First-principles data

monoclinic Sr2H4SeS3 (No. 8), -1% [001] uniaxial strain by r2SCAN+D3(BJ) → total energy per atom referenced to zero strain 0.140 meV/atom, σ (uniaxial, tension positive) -0.196 GPa
rhombohedral LuScO2 (No. 166) by PBEsol → a 3.451 angstrom, c lattice constant 18.13 angstrom, calculated density 6.709 g/cc, average nearest-neighbor distance ⟨d_NN⟩ 2.063 angstrom